Calculated properties

single oxygen atom on the (110) face of iridium by DFT-PBEsol => distance to the nearest Ir atom (at the easiest hop's saddle) 1.74 Å, height above the clean surface's outermost atom (at the easiest hop's saddle) 1.82 Å, Bader charge (at the easiest hop's saddle) -0.63 e, magnitude of its Hirshfeld spin moment (at the easiest hop's saddle) 0.00 μB